Simulation summary

Al5InAs3P3 (space group P3m1) | MACE-MPA-0 (machine-learned potential) | lowest ω_opt(Γ) (< 0 if imaginary) 37.54 cm^-1
CaNiSi2 (space group P63/mmc), -1% uniaxial strain along [0001] | DFT (LDA) | density of electronic states g(E) within roughly 0.2 eV on either side of the Fermi level 0.317 states/eV per atom
Al3Ga2InN6 (space group Amm2) | r2SCAN-L | calculated bandgap 1.75 eV
CuCo5MoTa (space group P4/mmm) | DFT (r2SCAN) | total magnetic moment per atom 0.12 Bohr magnetons per atom
Pd2RhIr5Zr8 (space group Cm) | DFT (r2SCAN) | volume per atom 18.5 A^3/atom
CuRu2Co (space group P4/mmm) | rSCAN | total magnetic moment per atom 0.53 Bohr magnetons per atom
HoNaO2 (space group R-3m) | DFT (r2SCAN) | volume per atom 13.6 A^3/atom
Ni2AuZn (space group I4/mmm), -2.25% biaxial strain in the (001) plane | PBEsol+DMFT | calculated bandgap 0.00 eV
TiHfPb2O6 (space group P4/mmm) | DFT (r2SCAN) | directional harmonic mean hole mass ⟨1/mh*⟩⁻¹ 0.467 m_0 | 50th-percentile optical transition energy 6.197 eV
NiAu5P (space group P4/mmm) | PET-OMat-S (machine-learned potential) | bulk modulus B0 119 GPa
SbP5 (space group Cm) | r2SCAN+D3(BJ) | cell length a 13.12 Å | b lattice parameter 3.487 Å | c-axis lattice parameter 5.631 Å | mass density 3.729 g/cm³ | average nearest-neighbour interatomic distance 2.290 Å | lattice angle β of the conventional cell 107.0 degrees
Pd4RhSc5 (space group P4/mmm), +2% biaxial strain in the (100) plane | MACE-MPA-0 (machine-learned potential) | volume per atom 18.2 A^3/atom
WC-type MoC, +1.8% shear strain between [0001] and [11-20] | DFT (PBEsol) | density of electronic states g(E) within roughly 0.2 eV on either side of the Fermi level 0.214 states/eV per atom | Fermi-surface average of vF 5.663 10⁵ m/s | strain energy 2.859 meV/atom | shearing stress (τ) 5.001 GPa
LuY4P5 (space group I4/m), +2% biaxial strain in the (001) plane | DFT (r2SCAN) | cell length a 9.115 Å | c-axis lattice parameter 5.620 Å | mass density 4.876 g/cm³ | average nearest-neighbour interatomic distance 2.810 Å | min. P–1NN distance 2.810 Å | d_max from P to its first coordination shell 2.909 Å
Ti3NbP2 (space group I4mm) | DFT (PBEsol) (remark: without LO-TO splitting) | highest Γ-point phonon frequency 410 cm^-1
CSe2 (space group P4_2/mnm), at 1.5 GPa | rev-vdW-DF2 | me* 0.68 m_0